Computed values

* (100)-oriented YZnGa₃ surface (space group #107), 6.2 Å film: r²SCAN work function Φ 4.32 eV
* (101̄0)-oriented ScRh₄Ga₃ surface (space group #166), 3.7 Å film: r²SCAN work function Φ 4.35 eV
* HgSnBi₂, (112̄0) thin film, about 9 Å thick ({110} on the underlying cubic axes): HSE work function Φ 4.38 eV
* ScAl2Si (space group I-4m2), (100) surface, 7.7 Å film: HSE work function Φ 3.81 eV
* (112̄0)-oriented CoAg₃Al₃ surface (space group #160), 4.3 Å film: GGA-PBEsol work function Φ 4.29 eV
* Rh2Al3 (space group P-3m1), (0001) surface, 10.2 Å film: r2SCAN+SOC work function Φ 4.56 eV
* (100)-oriented ZrPd₆Au₂ surface (space group #12), 12.6 Å film: HSE work function Φ 4.78 eV
* (101̄0)-oriented La₂Cu₃Ga₆ surface (space group #189), 19.7 Å film: r²SCAN (remark: doubtful: the cells may differ in a second way, such as a distortion that only some of them made, so their differences needn't come from the stated change) work function Φ 3.56 eV
* (110)-oriented MgInSnBi surface (space group #99), 12.2 Å film: MGGAC (remark: doubtful: the cells may differ in a second way, such as a distortion that only some of them made, so their differences needn't come from the stated change) work function Φ 4.15 eV
* NbPd2, (110) film, about 9 Å thick: vdW-DF3-opt1 work function Φ 4.94 eV
* (100)-oriented TlSe-type In₀.₅Ga₀.₅Se surface (space group #140), 12.1 Å film: GGA-PBEsol work function Φ 4.96 eV
* SrMnSi, (100) thin film, about 10 Å thick (on the ordered crystal's own axes), with La for the outermost Sr: HSE12 (remark: doubtful) work function Φ 2.87 eV
* Ag2Cu (space group P4/nmm), (001) surface, 11.1 Å film: HSE (remark: doubtful) work function Φ 4.07 eV
* ZrIrCu (space group Cmcm), (100) surface, 8.4 Å film: LDA work function Φ 4.26 eV
* AlB2 (space group P6/mmm), (10-11) surface, 18.3 Å film: SCAN+rVV10 (remark: doubtful) work function Φ 4.38 eV
* (101̄1)-oriented Pt₃Ag₂ surface (space group #166), 4.8 Å film: vdW-DF-C09 (remark: doubtful) work function Φ 5.41 eV
* (010)-oriented YRh₂Bi₂ surface (space group #59), 9.5 Å film: rev-vdW-DF2 work function Φ 3.84 eV
* (101̄0)-oriented CaCu₂Ge surface (space group #194), 10.7 Å film: OFR2 work function Φ 3.25 eV
* (100)-oriented FeCoGa surface (space group #107), 5.7 Å film: GGA-PBEsol work function Φ 4.52 eV
* YGa3Al2 (space group P-3m1), (10-10) surface, 7.8 Å film: GGA-PBEsol work function Φ 4.39 eV
* TiPdNiAu, (100) film, about 8 Å thick, with Cd for the outermost Au: r²SCAN (remark: doubtful: the cells may be in different spin or electronic states, so their differences needn't come from the stated change) work function Φ 4.30 eV
* (001)-oriented RuIr surface (space group #51), 18.8 Å film: r2SCAN+rVV10 work function Φ 5.42 eV
* (001)-oriented MnFe₂ surface (space group #69), 11.9 Å film: LDA work function Φ 4.93 eV
* (101̄0)-oriented Mg₂Ag₃In surface (space group #164), 4.1 Å film: GGA-PBEsol work function Φ 3.60 eV
* MnPt₂Al, (110) thin film, about 12 Å thick, with In for the outermost Al: BEEF-vdW work function Φ 4.56 eV
* hexagonal W₂N₃, 2D sheet, 3 layers: HSE06+D3(BJ) work function Φ 7.45 eV
* (101)-oriented WCo₃Al₂ surface (space group #123), 7.9 Å film: HSE work function Φ 4.05 eV
* Au2Ag3 (space group Immm), (001) surface, 14.3 Å film: r²SCAN (remark: doubtful) work function Φ 4.16 eV
* (110)-oriented TiIrCuAl surface (space group #216), 6.4 Å film: vdW-DF-cx work function Φ 4.09 eV
* (100)-oriented Co₂Ni surface (space group #139), 6.1 Å film: MS1 work function Φ 4.36 eV
* (110)-oriented Ni₃Sn₂Sb surface (space group #63), 17.7 Å film: BEEF-vdW work function Φ 4.73 eV
* Ti8AlSb2 (space group C2/m), (001) surface, 12.7 Å film: GGA-PBEsol work function Φ 3.75 eV